DFT results

[r²SCAN] wurtzite gallium nitride [P63mc], substitutional fluorine on the nitrogen site neighboring a gallium-site vacancy, net spin moment: 1 μB for charge 0, 0 μB for charge -1 (remark: from an extrapolated curve; such barriers missed their lab check, and real ones can be far lower): classical barrier for hole capture at charge state -1 (configuration-coordinate diagram) = 0.59 eV
[r²SCAN+rVV10] Ti on Mo's site beside a vacancy of Se in free-standing monolayer 2H-MoSe2 (remark: such values missed their lab check): double acceptor level (2-/1-) above Ev = 1.55 eV, double acceptor level (2-/1-) below Ec = 0.02 eV, CTL (-1/-2) w.r.t. vacuum = -4.03 eV
[r²SCAN] polar orthorhombic (Pca21) HfO2 with Er on 18.8% of the cation sites and compensating vacancies on 4.69% of the O sites, stress-free, one quasi-random Hf26Er6O61 cell (remark: the polar phase is strongly distorted; linear only in small fields): tr(ε^S)/3 (static, relative) = 24.8, static relative permittivity εr along the long axis a at constant strain = 21.0, κ along b (static, fixed strain) = 24.3, static relative permittivity εr along the polar c-axis at constant strain = 29.1
[PBEsol] hydroxylated (101) face of α-cristobalite SiO2 with 4.9 OH nm⁻² present as single silanols, band of the rock of CH3 bonded to N (mixed with the bend of CH bonded to two C and Hf; the 3rd highest in wavenumber of 3 such; 4 modes per cell) at the reacting site after the step O-H* + HfCp(NMe2)3 → O-Hf(C5H5)(NMe2)2* + HNMe2, in-plane cell area of 1.6 nm² (remark: such values missed their lab check in r2SCAN+rVV10; the product may have lower forms): intensity-weighted band center in the harmonic approximation = 1038 cm-1
[r²SCAN + Boltzmann transport with a constant mean free path] Sc3GaC [Pm-3m], r2SCAN structure (remark: this method missed its lab check; its Fermi surface is small, so slight doping could change this greatly): 295 K Hall concentration (unsigned, from the mean Hall coefficient) = 0.0400 ×10²² cm⁻³, 295 K Hall mobility per nm of MFP = 6.22 cm2/V·s
[r²SCAN] am-In2O3, O atom (bonded to 3 In; to 4 In without the defect; 1.74 Å from the defect) at interstitial H (charge -1; as a hydroxyl; nearest metals In at 2.6 Å, In at 2.7 Å, In at 2.8 Å, In at 2.8 Å and In at 3.1 Å) (remark: not checked against measurements; a learned potential made the glass; it may ionize in a larger cell; metals trap two of the electrons, and in HSE06 such forms are almost never as stable as charge +1; includes a lasting rearrangement of the glass; without the cell's charged background, about 0.2 eV higher per unit of positive charge; with the core hole its sign may differ): initial-state chemical shift of the O 1s binding energy from its mean in the defect-free film = 0.43 eV, initial-state oxygen 1s core-electron binding energy minus that of the same atom without the defect = -0.07 eV
[harmonic transition-state theory on rev-vdW-DF2] decomposition of adsorbed SiOC(CF3)(CHC(CF3)(O)) to adsorbed hexafluoroacetylacetonate and an adsorbed silicon atom on Rh(211), hfac: hexafluoroacetylacetonate (remark: this method missed its lab check on barriers; the barrier may be too low, as DFT didn't follow the whole path): base-10 logarithm of the forward reaction rate constant in s⁻¹ at 200 °C = 0.7, base-10 logarithm of the forward reaction rate constant in s⁻¹ at 300 °C = 2.8, base-10 logarithm of the forward reaction rate constant in s⁻¹ at 400 °C = 4.2, log10 kb (s⁻¹ per site, unit coverages) at 300 °C = 5.3
[r²SCAN+rVV10] AlMe3 adsorbed on amorphous Si3N4 with 4.3 F and 4.3 NH per nm², coverage 0.86 per nm², intact (remark: not checked against measurements; one small patch, and a learned potential made the glass; counts from the monomer, though the vapour can be largely dimers; the surface is metastable, as it has a lower form): electronic adsorption energy ΔE_ads, exothermic negative = -1.07 eV
[RPBE//r²SCAN+rVV10] α-Al2O3(0001) with no adsorbates, reaction H2 → H* + H* (dissociative adsorption), A = 1.37 nm² per surface cell (remark: r2SCAN+rVV10 missed its lab check on barriers): Ea (relative to the adsorbed state) = 0.76 eV, relative energy of the transition state (zero = separated reactants) = 0.72 eV, activation energy of the reverse reaction = 1.04 eV
[RPBE//rev-vdW-DF2] the reaction CHNCH* → HCN* + CH* on Si-terminated tetragonal MoSi2(112) (remark: not checked against measurements; the surface itself rearranges): energy change of the surface reaction, each species adsorbed on its own = -0.87 eV
[LDA] Sr-doped polar orthorhombic ZrO2 (Pca2₁) with Sr on 3.12% of cation sites and charge-compensating vacancies on 1.56% of O sites, εxx = εyy = -2% referred to the polar phase's (001) plane, this phase's own lowest-energy orientation, one SQS realization, Zr31SrO63 (remark: not checked against measurements): smallest of the three pseudocubic lattice parameters = 4.921 Å, intermediate pseudocubic lattice constant = 5.118 Å, longest pseudocubic lattice constant = 5.245 Å
[r²SCAN with HSE06 band edges] rutile tin dioxide, substitutional hafnium on the tin site: only stable charge state q = 0.00 e
[r²SCAN + transition-state theory with a kT/h prefactor] oxygen vacancy (V_O) close to the interface between amorphous HfO2 and amorphous InGa3Zn2O8, 0.7 Å into the amorphous InGa3Zn2O8 from interface 2, total charge +1, reaction: H in the O vacancy → the vacancy + H on a nearby anion (remark: one path at one site in one model; may include a change elsewhere in the stack; not checked against measurements): log₁₀ of the forward reaction rate (s⁻¹) including zero-point energy at 125 °C = -0.1, log₁₀ of the forward reaction rate (s⁻¹) including zero-point energy at 400 °C = 5.4
[LDA] ferroelectric ZrO2 (space group Pca2_1) doped with yttrium at 12.5% of the cation sites in clusters of neighboring atoms and compensated by vacancies at 3.12% of the oxygen sites, unstrained Zr28Y4O62 supercell (remark: not checked against measurements; the polar phase is strongly distorted): Hill-averaged bulk modulus = 222 GPa, shear modulus G (VRH) = 90 GPa
[one-shot HSE06 on r²SCAN+rVV10 orbitals and geometries] a free-standing (100) film of 6 cation layers cut from monoclinic (P21/c) HfO2, with 1 HF taken up on each face per 27 Å² cell (remark: not checked against measurements; sensitive to the arrangement of H; the k-mesh can miss a band edge): ionisation energy (mean of both faces) = 9.08 eV, EA (average of both surfaces) = 3.17 eV, calculated energy gap (counting any surface states) = 5.92 eV
[PBE0-D3(BJ)/SMD//B3LYP-D4 with 12 explicit outer waters] [Fe(H2O)6]^3+ + H3SiO4^- <=> [Fe(H3SiO4)(H2O)5]^2+ + H2O (aqueous), ligand, in any protonation state: silicate (remark: the same calculation in ωB97M-V/SMD missed its lab check; the method's mean absolute error on like measurements is 2.2 log units): decadic logarithm of the complexation constant at 25 °C = 8.4
[PBEsol on HSE06 geometries] orthorhombic-phase (100) HfO2 on top of a-Al2O3, model's 20 Al atoms bonded to five O in the amorphous Al2O3 in a stack (remark: atoms' shifts narrowly missed their lab check; one small model of the interface; the frozen core made Al's shifts 12% off in test molecules): avg. initial-state Al 2p CLS vs. mean BE in the a-Al2O3 interior = 0.09 eV, lowest initial-state contribution to the aluminum 2p chemical shift from the mean peak position inside the amorphous Al2O3 = -0.27 eV, highest initial-state contribution to the aluminum 2p binding-energy shift relative to the mean line inside the a-Al2O3 = 0.61 eV
[scalar-relativistic r²SCAN] Sb + Sb system (two neutral atoms in free space), lowest state found, impact parameter b = 0, vs. Ecm (remark: not checked against measurements): distance of closest approach at 1000 eV = 0.736 Å, distance of closest approach at 3000 eV = 0.531 Å
[optB88-vdW//rev-vdW-DF2] *CH3CCH2 → *CH2CCH2 + *H on theta-CuAl2(001) (Al-terminated) (remark: the same calculation in rev-vdW-DF2 missed its lab check): transition-state energy relative to the adsorbed reactant = 1.52 eV
[ωB97M(2)//PBE0-D3(BJ)] gas-phase reaction Ta(NtBu)(NEtMe)3 + SiH4 → Ta(NtBu)H(NEtMe)2 + SiH3(NEtMe) (remark: not checked against measurements): reaction enthalpy at 298 K = 52.2 kJ/mol
[r²SCAN ΔSCF] In-Ga-Zn oxide (amorphous, 4:1:1 metal atomic ratio), O atom (neighbours Zn at 1.91 Å (which has 4 O), In at 2.10 Å (6 O), In at 2.24 Å (5 O), In at 2.36 Å (6 O); 3.84 Å from the defect) at an O vacancy holding one H (charge -1; as H on metal; the missing O was bonded to 2 In and 2 Ga; nearest metals Ga at 1.8 Å, Ga at 2.2 Å, In at 2.3 Å, In at 2.3 Å and Ga at 3.4 Å) (remark: not checked against measurements; a learned potential made the glass; the structure isn't a minimum in HSE06; it may ionize in a larger cell; metals trap two of the electrons, and in HSE06 such forms are almost never as stable as charge +1; without the cell's charged background, about 0.2 eV higher per unit of positive charge): O 1s binding energy relative to the average for oxygen in the defect-free film = -0.04 eV
[transition-state theory on rev-vdW-DF2//r²SCAN+rVV10] W(110) (clean surface), reaction C4H10O3P* + H2O → BuPO3H2 + OH* at a full inhibitor layer of butylphosphonic acid (bound by BuPO3H2 → PC4H10O3* + ½ H2; 5.4 per nm²), A = 1.48 nm², P = 10 Pa (remark: r2SCAN+rVV10 missed its lab check on layers' densities and losses; other bonds change too): log kb (base 10, backward reaction, s⁻¹) at 250 °C = 10.8
[PBE0-D3(BJ)//ωB97X-D3(BJ)] gaseous BH2(OSiMe3), name: (trimethylsiloxy)borane (remark: not checked against measurements): IE_v = 9.92 eV, AIE = 9.33 eV
[LAK on r²SCAN geometries] amorphous In-Ga oxide (In:Ga = 1:2), O atom (bonded to 2 In and 2 Ga; 2.55 Å from the defect) at an O vacancy holding one H (charge -1; as H on metal; the missing O was bonded to 2 In and 1 Ga; nearest metals Ga at 1.5 Å, In at 2.0 Å, In at 2.4 Å, Ga at 3.0 Å and Ga at 3.4 Å) (remark: such values missed their lab check; a learned potential made the glass; metals trap two of the electrons, and in HSE06 such forms are almost never as stable as charge +1): ¹⁷O quadrupole coupling constant (C_Q) = -2.38 MHz
[PBEsol + defect scattering theory] Re2Al [I4/mmm], oxygen at an interstitial site (remark: not checked against measurements): Δρ0,avg/c in the dilute limit = 16.4 μΩ cm per at.%
[LAK on r²SCAN geometries] amorphous InGaZnO4 quenched at 3 K/ps, Ga atom (bonded to 4 O at 1.82 to 1.87 Å), pristine, quenched model 2 (remark: such values missed their lab check; a learned potential made the glass): C_Q(⁷¹Ga) = 12.4 MHz
[a collision-limit estimate on ωB97M-V//PBE0-D3(BJ)] gas-phase reaction BMe2(tBu) → BMe2 + tBu (remark: not checked against measurements): upper limit of log10 k∞ (k∞ in s⁻¹) at 200 °C = -23.3, upper limit of log10 k∞ (k∞ in s⁻¹) at 300 °C = -15.7, upper limit of log10 k∞ (k∞ in s⁻¹) at 400 °C = -10.4
[r²SCAN+rVV10] Pca2₁ HfO2 with 37.5% Ce on the cation sites, fully relaxed, one Hf20Ce12O64 special quasirandom structure (SQS), single-domain, x_1 along the long axis and x_3 along P, with P referenced to fluorite (remark: not checked against measurements; the polar phase is strongly distorted; functionals disagree widely): d33 = -1.5 pm/V, film piezoelectric modulus d33,f under substrate clamping, along c = 2.47 pm/V
[RPBE on rescaled rev-vdW-DF2 geometries] Cl in place of one Si atom 3.1 Å below the Si-terminated C54-TiSi2(111) surface, axes a < b < c (remark: the same calculation in rev-vdW-DF2 missed its lab check on pure metals; the clean surface is partly reconstructed): incorporation energy of Cl in place of Si (Cl supplied by gaseous HCl minus ½ H2, displaced atom going to crystalline Si) = 2.64 eV, solute segregation energy (zero at the corresponding site 4.4 Å deep, negative where this site is more stable) = -0.04 eV
[r²SCAN] Ni2Al3 [P-3m1], off-center C_Ni (remark: not checked against measurements): defect formation energy relative to the lowest-energy C site at the Ni-rich limit where a native defect becomes spontaneous = 0.33 eV, defect formation energy relative to the lowest-energy C site at the Al-rich limit where a native defect becomes spontaneous = 0.00 eV, formation energy above that of the most favorable C site, for chemical potentials at the middle of their allowed range = 0.00 eV
[r²SCAN ΔSCF on r²SCAN+rVV10 geometries] bare Mo(110) slab, O atom (bonded to C, and to Mo of the surface) of intact adsorbed Mo(CO)6, surface concentration Γ = 0.89 nm⁻² (remark: its lab check passed, but had no case like this; partly dissociated, with a bond stretched by over 18%): O 1s core-level binding energy relative to EF (calibrated against one experimental peak) = 531.03 eV
[r²SCAN-D4//ωB97X-D3(BJ)] ion-pair production in the gas phase (e + Ni(CO)(N2) → N2⁺ + Ni(CO)⁻ + e) (remark: not checked against measurements): thermodynamic threshold energy at 0 K = 16.17 eV